First-principles data

Mg₂ZnHgSSe₃ in No. 6, 2 GPa
functional: HSE06
volume: 24.5 Å³/atom

SnPtS₄ in No. 156
functional: rev-vdW-DF2
volume: 21.1 Å³/atom